Calculated properties

RuCu$_{2}$Al$_{2}$ (space group P3m1) / PET-MAD-S 1.6 (machine-learned potential) / formation energy -0.19 eV per atom
Rb2KAu3Bi2 (space group R-3m) / vdW-DF-cx / formation energy -0.33 eV per atom
In$_{6}$N$_{2}$AsPSb$_{2}$ (space group Cm) / LDA (remark: doubtful: it includes the strain energy of another functional's geometry) / formation energy 0.03 eV per atom
LaMg$_{6}$Al$_{2}$ (space group P4/mmm) / OFR2 / formation energy -0.16 eV per atom
HfNiSi (space group P4/nmm) / RPA@r2SCAN / formation energy -0.75 eV per atom
ScTi5 (space group P-62m) / AM05 (remark: doubtful: it includes the strain energy of another functional's geometry) / formation energy 0.04 eV per atom
Ca$_{3}$Sr$_{3}$As$_{4}$P$_{2}$ (space group P-62m) / MACE-MPA-0 (machine-learned potential) / formation energy -1.08 eV per atom
Ag$_{3}$BiSe$_{4}$ (space group C2/m) / LAK (remark: doubtful: it includes the strain energy of another functional's geometry) / formation energy -0.12 eV per atom
Mg$_{2}$Sc$_{2}$Cu$_{4}$B (space group I4/mmm) / HSE06 / formation energy -0.01 eV per atom
Ru$_{4}$Cu$_{3}$NiP$_{4}$ (space group P-43m) / SevenNet-0 (machine-learned potential) / formation energy -0.34 eV per atom
Sn$_{3}$C$_{6}$Si (space group R3m) / r²SCAN / formation energy 0.97 eV per atom
MgLa$_{2}$Y (space group P4mm) / GGA-PBEsol / formation energy -0.04 eV per atom
Hf5S (space group C2/m) / GGA-PBEsol / formation energy -0.31 eV per atom
ScAg$_{4}$Al (space group F-43m) / r²SCAN / formation energy -0.05 eV per atom
CsLiTeBrCl5 (space group P1) / LDA / formation energy -1.37 eV per atom
NaGeSb (space group P6$_{3}$mc) / r2SCAN-L / formation energy -0.26 eV per atom
BaBiSbO$_{6}$ (space group P312) / MS-PBEl / formation energy -1.60 eV per atom
Mg$_{2}$HgZnSe$_{4}$ (space group I-42m) / r²SCAN / formation energy -1.00 eV per atom
TiPtS3Te (space group P3m1) / LDA (remark: doubtful: it includes the strain energy of another functional's geometry) / formation energy -0.81 eV per atom
CuZn$_{2}$AlS$_{4}$ (space group I-4) / HSE06 / formation energy -0.98 eV per atom
CaAl$_{2}$Se$_{4}$ (space group I-4) / PET-OMat-S (machine-learned potential) / formation energy -1.17 eV per atom
Pt$_{3}$Ni$_{2}$In (space group P4/mmm) / r²SCAN / formation energy -0.20 eV per atom
IrNiSi2 (space group Pmm2) / BLYP / formation energy -0.31 eV per atom
RbMgCsF$_{4}$ (space group I4mm) / GGA-PBEsol / formation energy -3.10 eV per atom